Calculated properties

According to r²SCAN, NiAuSn2 (space group P-3m1) has a nearest neighbours (Ni–Sn) of 2.63 Å and a nearest neighbours (Ni–Au) of 2.65 Å.

According to r²SCAN, Sr2AgAl4Si3 (space group P-4m2) has a nearest neighbours (Al–Si) of 2.56 Å, a nearest neighbours (Ag–Al) of 2.60 Å and a nearest neighbours (Sr–Ag) of 3.38 Å.

At the r2SCAN+rVV10 level, Tl₂LaPuSe₄ (space group P2/m, monoclinic) shows a nearest neighbours (Pu–Se) of 2.94 Å, a nearest neighbours (La–Se) of 3.00 Å and a nearest neighbours (Tl–Se) of 3.30 Å.

According to r2SCAN+rVV10, In₂(O₂)F₆ (space group Fmmm, orthorhombic) has a nearest neighbours (O–O) of 1.20 Å and a nearest neighbours (In–F) of 2.07 Å.

According to r²SCAN, V₃W₄Mo₄ (space group C2/m, monoclinic) has a nearest neighbours (Mo–Mo) of 2.67 Å, a nearest neighbours (V–Mo) of 2.67 Å, a nearest neighbours (V–W) of 2.67 Å and a nearest neighbours (W–Mo) of 2.67 Å.

At the r²SCAN level, BaRhPdSb₂ (space group P4/nmm, tetragonal) shows a nearest neighbours (Rh–Sb) of 2.67 Å, a nearest neighbours (Pd–Sb) of 2.74 Å and a nearest neighbours (Ba–Pd) of 3.52 Å.

At the r²SCAN level, Hf₃Zr₃CuSb₂ (space group P6̄2m, hexagonal) shows a nearest neighbours (Hf–Cu) of 2.62 Å, a nearest neighbours (Hf–Sb) of 2.98 Å and a nearest neighbours (Zr–Sb) of 2.99 Å.

At the r2SCAN+rVV10 level, KI2Br6 (space group C2/c) shows a nearest neighbours (Br–Br) of 2.58 Å, a nearest neighbours (I–Br) of 2.64 Å and a nearest neighbours (K–Br) of 3.39 Å.

According to r2SCAN+U, Co₃AlO₆ (space group C2/m, monoclinic) has a nearest neighbours (Co–O) of 1.80 Å and a nearest neighbours (Al–O) of 1.85 Å.

At the r2SCAN+rVV10 level, C₁₁H₁₀ClNO₂S (space group P1̄, triclinic) shows a nearest neighbours (C–H) of 1.08 Å, a nearest neighbours (C–N) of 1.16 Å, a nearest neighbours (C–O) of 1.21 Å, a nearest neighbours (C–C) of 1.39 Å, a nearest neighbours (C–S) of 1.68 Å and a nearest neighbours (C–Cl) of 1.80 Å.

At the r²SCAN level, KNb₃O₆(SeO₃)₂ (space group Pbcm, orthorhombic) shows a nearest neighbours (Se–O) of 1.71 Å, a nearest neighbours (Nb–O) of 1.79 Å and a nearest neighbours (K–O) of 2.90 Å.

According to r2SCAN+rVV10, C₁₀H₁₂CdN₁₀O₄S₂ (space group P2₁/c, monoclinic) has a nearest neighbours (O–H) of 1.02 Å, a nearest neighbours (C–H) of 1.08 Å, a nearest neighbours (C–N) of 1.17 Å, a nearest neighbours (C–O) of 1.23 Å, a nearest neighbours (N–N) of 1.29 Å and a nearest neighbours (C–S) of 1.63 Å.

At the r2SCAN+rVV10 level, Ba₃Pd (space group Imm2, orthorhombic) shows a nearest neighbours (Ba–Pd) of 3.15 Å.

At the r²SCAN level, Ca₂TmBiO₆ (space group R3, rhombohedral) shows a nearest neighbours (Bi–O) of 2.09 Å, a nearest neighbours (Tm–O) of 2.16 Å and a nearest neighbours (Ca–O) of 2.32 Å.

At the r²SCAN level, NiPdSi₂ (space group P2₁/m, monoclinic) shows a nearest neighbours (Ni–Si) of 2.27 Å and a nearest neighbours (Pd–Si) of 2.43 Å.

At the r2SCAN+U level, Li₄CrAsO₆ (space group C2, monoclinic) shows a nearest neighbours (As–O) of 1.84 Å, a nearest neighbours (Cr–O) of 1.98 Å and a nearest neighbours (Li–O) of 2.02 Å.